Computed values

| Compound | Symmetry | Method | Remark | Result |
|---|---|---|---|---|
| ThV2Si2C | P4/mmm | r²SCAN | - | Th 6d partial density of states at the Fermi level per eV per Th atom 0.39; Th 5f partial density of states at the Fermi level per eV per Th atom 0.27; V 3d partial density of states at the Fermi level per eV per V atom 1.07; Si 3p partial density of states at the Fermi level per eV per Si atom 0.099; C 2p partial density of states at the Fermi level per eV per C atom 0.11 |
| KHgP3O9 | P2_12_12_1 | r²SCAN | - | mean K Bader volume 19.1 Å3; mean Hg Bader volume 18.2 Å3; mean P Bader volume 2.9 Å3; mean O Bader volume 16.3 Å3 |
| YCoRhGe2 | I-4m2 | r²SCAN | metallic, and in good metals electrons carry most of the heat | ratio of bulk modulus to shear modulus 2.18; longitudinal wave velocity 5.12 km/s; shear sound velocity 2.73 km/s; Debye-averaged speed of sound 3.05 km/s; Debye temperature 355 K; minimum lattice thermal conductivity 0.90 W/(m K) |
| BaCu4SbP2 | P4/mmm | r²SCAN | - | phosphorus electric field gradient (Vzz) 1.95 ×10²¹ V/m²; P-site field-gradient asymmetry parameter 0.00 |
| HfFe4B | P6/mmm | r²SCAN | - | width of the energy range where the principal components of Re ε differ in sign 0.00 eV; avg. Im ε_inter for λ from 800 to 2500 nm 46 |
| NdIr2Si2 | I4/mmm | r²SCAN | - | imaginary part of the dielectric constant due to interband transitions at 3 eV 10; imaginary part of the dielectric constant due to interband transitions at 5 eV 9.5 |
| TmVO3 | Pnma | r2SCAN+U | - | incompressibility 208 GPa |
| Ga3Al5 | Fmmm | r²SCAN | - | shear modulus 19.0 GPa; Young's modulus 52.8 GPa; Poisson ratio 0.39; mass density 4.37 g/cc; inverse volume compressibility 78.2 GPa; universal elastic anisotropy (AU) 0.52 |
| high-pressure clinoenstatite (magnesium metasilicate) | C2/c | r²SCAN | - | silicon electric field gradient (Vzz) -4.31 ×10²¹ V/m²; Si-site field-gradient asymmetry parameter 0.36 |
| CaNi2Fe(PO4)3 | Imma | r2SCAN+U | - | ratio of bulk modulus to shear modulus 1.86; longitudinal wave velocity 7.42 km/s; shear sound velocity 4.16 km/s; Debye-averaged speed of sound 4.63 km/s; Debye temperature 610 K; minimum lattice thermal conductivity 1.7 W/(m K) |
| VMo7 | R-3m | r²SCAN | - | enthalpy of formation -0.06 eV/atom |
| Rb2KCeCl8 | P-1 | r2SCAN+rVV10 | - | Cl–Cl nearest-neighbor distance 2.59 Å; shortest Ce–Cl bond length 2.61 Å; shortest K–Cl bond length 3.16 Å; shortest Rb–Cl bond length 3.20 Å |
| La8CoNiRh2 | Cmmm | r²SCAN | - | cobalt electric field gradient (Vzz) -8.00 ×10²¹ V/m²; Co-site field-gradient asymmetry parameter 0.23; absolute value of eQV_zz/h at the cobalt nucleus 81.3 MHz; position of the highest-frequency peak in the cobalt NQR spectrum 17.3 MHz; nickel electric field gradient (Vzz) -6.48 ×10²¹ V/m²; Ni-site field-gradient asymmetry parameter 0.60 |
| C12H12Cl2N2O4S | P-1 | HSE06 | - | calculated band-gap energy 4.38 eV |
| YCuIn4 | Cmcm | r²SCAN | - | resistivity–mean free path product along the worst axis 19.2 ×10⁻¹⁶ Ω m² |
| La5Al | Cmmm | r²SCAN | - | real part of the dielectric function at 633 nm -16; imaginary part of the relative permittivity at 633 nm 23 |
| RbKIn2Cl4 | P2/m | r2SCAN+rVV10 | - | electron band mass 0.51 m_0 |
| CuZnSb2 | P-3m1 | r²SCAN | - | atomic volume 20.7 Å^3/atom |
| Zr5C4N | Immm | r²SCAN | - | bare Drude plasma energy 4.26 eV; minimum principal-axis bare plasma energy ħω_p,min 3.71 eV; lowest bulk plasmon energy 16.00 eV; absorptance averaged over the solar spectrum in the opaque limit 57 %; daylight transmission at 10 nm thickness 37 %; width of the energy range where the principal components of Re ε differ in sign 0.00 eV |
| Ta2VS6 | C2/m | r2SCAN+rVV10 | - | Ta 5d partial density of states at the Fermi level per eV per Ta atom 0.28; V 3d partial density of states at the Fermi level per eV per V atom 1.37; S 3p partial density of states at the Fermi level per eV per S atom 0.090 |
| Mg2Ga | Cmcm | r²SCAN | - | mean Mg Bader volume 8.4 Å3; mean Ga Bader volume 42.3 Å3 |
| MgV5O12 | P1 | r2SCAN+U | - | incompressibility 69 GPa |
| Bi3Sb2 | Cm | r2SCAN+rVV10 | - | mean Bi Bader volume 33.1 Å3; mean Sb Bader volume 34.5 Å3 |
| C12H12CoN2O6V2 | P-1 | r2SCAN+rVV10 | - | incompressibility 21 GPa |